DFT results

Crystal	Space group	System	Theory	Remark	Energy relative to the Cm order with 100% unlike pairs [meV/atom]
Si4CSn2Ge	P1	-	HSE06	doubtful: it includes the strain energy of another functional's geometry	-72.16
Br1 Cs1 I1	C2/m	C2/m ordering, 100% unlike pairs	HISS	doubtful: it includes the strain energy of another functional's geometry	-19.40
Cd1 Ge1 Rb4 Sn1 Zn1	Cm	Cm ordering, 50% unlike pairs	B1WC	doubtful: it includes the strain energy of another functional's geometry	2.963
Ag3 Au1 Zn1	P1	-	AM05	doubtful: it includes the strain energy of another functional's geometry	15.23
Li2AgTaSeS3	P1	-	PBEsol	-	210.0